Task: estimate the r2SCAN+rVV10 result for C5H9O4PS in Pna21, no. 33.
Answer: calculated E_gap 5.85 eV

Q: What does r2SCAN give for InCuMgLa in F-43m, no. 216?
A: The calculated E_gap is 0.00 eV.